Simulation summary

orthorhombic Pt₂Pd₄Si₃ (space group Amm2) was studied in LAK, where its density of electronic states g(E) within roughly 0.4 eV on either side of the Fermi level equals 0.184 states/eV per atom.
A neutral As vacancy defect (Vac_As) in rhombohedral In₂NAs (space group R3m) (52 atoms per supercell) was studied in DFT-PBEsol, where its density of electronic states g(E) within roughly 0.4 eV on either side of the Fermi level equals 0.168 states/eV per atom.
trigonal ordered Ge₂.₅Si₀.₅C (space group P3m1) was studied in r2SCAN+rVV10, where its density of electronic states g(E) within roughly 0.4 eV on either side of the Fermi level equals 0.109 states/eV per atom.
Within DFT-PBE, a Bi-on-Se substitution (Bi_Se) (site 3 of 4) in triclinic TaMoSe₂Te₂ (space group P1) (1/8 substitution) is found to have a density of electronic states g(E) within roughly 0.4 eV on either side of the Fermi level of 0.536 states/eV per atom.
Within r2SCAN+D3(BJ)-ATM, monoclinic Re₂Mo₂S₃Se₂Te₃ (space group Cm) is found to have a density of electronic states g(E) within roughly 0.4 eV on either side of the Fermi level of 0.396 states/eV per atom.
rhombohedral FeNi₆ (space group R3̄m) was studied in DFT-PBE, where its density of electronic states g(E) within roughly 0.4 eV on either side of the Fermi level equals 1.369 states/eV per atom, its degree of spin polarisation around EF equals -61.06 % and its maximum local spin moment equals 2.540 μ_B.
An As-on-Se substitution (As_Se) (site 4 of 7) in trigonal Ta₂Mo₂SSe₇ (space group P3m1) (As doping level: 14.3%) was studied in r2SCAN+D3(BJ) (remark: doubtful), where its density of electronic states g(E) within roughly 0.4 eV on either side of the Fermi level equals 0.512 states/eV per atom.
orthorhombic ordered Zr₀.₂₅Ti₀.₇₅N (space group Cmmm) was studied in DFT-r2SCAN, where its density of electronic states g(E) within roughly 0.4 eV on either side of the Fermi level equals 0.401 states/eV per atom.
monoclinic TaW₂ZrSeS₇ (space group Pm) was studied in DFT (LDA), where its density of electronic states g(E) within roughly 0.4 eV on either side of the Fermi level equals 0.479 states/eV per atom.
rhombohedral ordered MgS₀.₈Te₀.₂ (space group R3̄m) was studied in DFT-PBE, where its density of electronic states g(E) within roughly 0.4 eV on either side of the Fermi level equals 0.034 states/eV per atom.
Within optB88-vdW, a Cl-on-N substitution (Cl_N) (next to 1 Ti and 5 Zr) in tetragonal HfZr₂Ti₂N₅ (space group I4/mmm) (Cl doping level: 10%) is found to have a density of electronic states g(E) within roughly 0.4 eV on either side of the Fermi level of 0.423 states/eV per atom.
A neutral Mn interstitial in Mn2Co21B6 (space group Fm-3m) (29-atom cell) was studied in DFT-PBEsol, where its density of electronic states g(E) within roughly 0.4 eV on either side of the Fermi level equals 1.033 states/eV per atom, its degree of spin polarisation around EF equals -30.92 % and its maximum local spin moment equals 2.402 μ_B.
A Fe-on-Nb substitution (Fe_Nb) in trigonal NbMoSe₃Te (space group P3m1) (1/4 substitution) was studied in LAK, where its density of electronic states g(E) within roughly 0.4 eV on either side of the Fermi level equals 0.223 states/eV per atom.
Within DFT-PBEsol, a Sb-on-Si substitution (Sb_Si) in hexagonal Nb₄C₃Si (space group P6₃/mmc) (Sb doping level: 16.7%) is found to have a density of electronic states g(E) within roughly 0.4 eV on either side of the Fermi level of 0.428 states/eV per atom.
A neutral S vacancy defect (Vac_S) (site 3 of 4) in orthorhombic Nb₃SnS₈ (space group Imm2) (24 atoms per supercell) was studied in DFT-r2SCAN, where its density of electronic states g(E) within roughly 0.4 eV on either side of the Fermi level equals 0.389 states/eV per atom.
Zr substituting for Nb in delta′-NbN (space group P63/mmc) (1 in 18) was studied in AM05, where its density of electronic states g(E) within roughly 0.4 eV on either side of the Fermi level equals 0.244 states/eV per atom.
orthorhombic W₃Pd₂GeSi₃ (space group Fmm2) was studied in DFT-PBE, where its density of electronic states g(E) within roughly 0.4 eV on either side of the Fermi level equals 0.694 states/eV per atom.
Within DFT-PBEsol, a Ti-on-Sc substitution (Ti_Sc) (site 3 of 3) in trigonal YSc₅N₆ (space group P3̄m1) (1/15 substitution) is found to have a density of electronic states g(E) within roughly 0.4 eV on either side of the Fermi level of 0.073 states/eV per atom.
monoclinic Ta₂NbC₃ (space group C2/m) was studied in PW91, where its density of electronic states g(E) within roughly 0.4 eV on either side of the Fermi level equals 0.337 states/eV per atom.
Ti substituting for Hf in HfNbSnS6 (space group P3m1) (1 in 4) was studied in PBE+D3(BJ), where its density of electronic states g(E) within roughly 0.4 eV on either side of the Fermi level equals 0.262 states/eV per atom.
Within DFT-PBEsol, a neutral N vacancy defect (Vac_N) (site 1 of 4) in tetragonal Hf₈N₅ (space group P4̄m2) (26 atoms per supercell) is found to have a density of electronic states g(E) within roughly 0.4 eV on either side of the Fermi level of 0.516 states/eV per atom.
Within DFT-PBE, a Ge-on-As substitution (Ge_As) in trigonal Ga₃AsSb₂ (space group P3m1) (1/4 substitution) is found to have a density of electronic states g(E) within roughly 0.4 eV on either side of the Fermi level of 0.150 states/eV per atom.
Within DFT-PBEsol, a neutral Sn-on-Ir antisite (Sn_Ir) in tetragonal SnIrO₄ (space group I4₁md) (24 atoms per supercell) is found to have a density of electronic states g(E) within roughly 0.4 eV on either side of the Fermi level of 0.323 states/eV per atom.
Ru3Os (space group Imm2) was studied in DFT-r2SCAN, where its density of electronic states g(E) within roughly 0.4 eV on either side of the Fermi level equals 0.759 states/eV per atom.